Calculated properties

Within rev-vdW-DF2, adsorbed CH3F on Ru(0001) is found to have a d(C–H) in the adsorbate of 1.10 Å and a d(C–F) in the adsorbate of 1.42 Å.
Within r2SCAN on r2SCAN+rVV10 geometries, Mg_Al–V_N complex at the 180° (10-10) domain wall in wurtzite AlN (IDB*-type inversion domain wall (zigzag), defect in the +2 charge state at (0.333, 0.667, 0) and (0.333, 0.667, -0.5) of the non-polar reference cell, areal defect density 1/93 Å⁻², flat-wall migration) (remark: not checked against measurements) is found to have a domain-wall propagation barrier in the absence of the defect, at equal wall area of 3.110 eV.